crystal & symmetry & method & result \\
\hline
Ir$_2$V$_3$Nb$_2$Zr & C2 & r2SCAN & mean nearest-neighbour (NN) distance of niobium for a coordination number of 14 2.917 Å; mean nearest-neighbour (NN) distance of vanadium for a coordination number of 14 2.905 Å \\
ReKCl$_6$ & Fm$\bar{3}$m & SevenNet-0 (machine-learned potential) & shear modulus (VRH average) 3.46 GPa; modulus of elasticity (Hill average) 9.08 GPa; stiffness matrix element C11 19.97 GPa; stiffness matrix element C12 2.02 GPa; stiffness matrix element C44 1.60 GPa; maximum phonon frequency at Γ (simulation cell) 334.2 cm-1 \\